First-principles data

Compound & Space group & System & Method & Result \\
\hline
InNi$_{2}$Ti$_{2}$Sb & P$\bar{4}$m2, #115 & - & PBE & density 7.09 g/cm³; energy above competing phases -50 meV/atom; cohesive energy 4.65 eV/atom \\
Ba2CuAuO2 & R-3m & - & r2SCAN & volume 26.0 Å³ per atom \\
GaMgLa & P$\bar{6}$2m, #189 & - & r2SCAN & net moment 0.00 μB per atom \\
PHF$_{2}$ & Cmc2$_{1}$, #36 & - & r²SCAN+rVV10 & density 2.02 g/cm³; energy above competing phases 219 meV/atom; cohesive energy 3.46 eV/atom \\
Cs$_{2}$SeCl$_{6}$ & Fm$\bar{3}$m, #225 & - & r²SCAN+rVV10 & density 3.48 g/cm³; energy above competing phases -120 meV/atom; cohesive energy 2.80 eV/atom \\
ThSr$_{2}$O$_{4}$ & Pbam, #55 & compare: mixture & PBE against the same mixture & energy in PBE above the mixture of its competing phases 12 meV per atom \\
ZrSeS$_{2}$ & P2$_{1}$/m, #11 & - & r²SCAN+rVV10 & energy of formation -1.39 eV per atom \\
Rb$_{4}$CsBr$_{5}$ & Cmcm, #63 & - & r²SCAN+rVV10 & net moment 0.00 μB per atom \\